Task: estimate the ωB97X-D3(BJ) result for the pre-reaction complex of the gas-phase ligand exchange WH<sub>3</sub>F<sub>3</sub> + AlH<sub>3</sub> → WH<sub>4</sub>F<sub>2</sub> + AlH<sub>2</sub>F (singlet).
Answer: Al–F separation for the bond created by the reaction 3.07 Å and Al-F MBO (bond formed on reaction) 0.00

Task: estimate the ωB97X-D3(BJ) result for the transition state for the gas-phase ligand-exchange reaction ReF<sub>6</sub> + AlH<sub>3</sub> → ReHF<sub>5</sub> + AlH<sub>2</sub>F (doublet path, step 1 of 2).
Answer: Al–F separation for the bond created by the reaction 1.99 Å and Al-F MBO (bond formed on reaction) 0.33

Task: estimate the ωB97X-D3(BJ) result for the transition state of the gas-phase ligand exchange SiF(CH3)3 + Al(CH3)3 → Si(CH3)4 + Al(CH3)2F (singlet path).
Answer: forming Al–F bond length 1.80 Å and forming-bond Al-F Mayer BO 0.57

Q: What does ωB97X-D3(BJ) give for the saddle point for gas-phase formation of Al(SiHClF)F<sub>2</sub> from AlF<sub>3</sub> and SiHCl by insertion (singlet path)?
A: The d(Al–F) of the breaking bond is 1.68 Å, the order of the breaking aluminum-fluorine bond from Mayer analysis is 1.00, the forming Al–Si bond length is 2.52 Å, the forming-bond Al-Si Mayer BO is 0.51, the forming Si–F bond length is 2.90 Å and the forming-bond Si-F Mayer BO is 0.05.

Q: What does ωB97X-D3(BJ) give for the exit-channel complex of the gas-phase AlF<sub>3</sub> + BBr<sub>3</sub> → AlBrF<sub>2</sub> + BBr<sub>2</sub>F ligand exchange (singlet)?
A: The Al–F separation for the bond that undergoes scission in the reaction is 3.58 Å, the Al-F MBO (bond broken on reaction) is 0.00, the B–Br separation for the bond that undergoes scission in the reaction is 4.32 Å, the B-Br MBO (bond broken on reaction) is 0.00, the Al–Br separation for the bond created by the reaction is 2.22 Å and the Al-Br MBO (bond formed on reaction) is 1.25.

Task: estimate the DFT (r2SCAN) result for Al on one Ru site paired with F displaced from the center of a second, vacant Ru site in Ru in P6<sub>3</sub>/mmc (96-site supercell).
Answer: d(Al–F) in the lowest-energy structure found 1.86 Å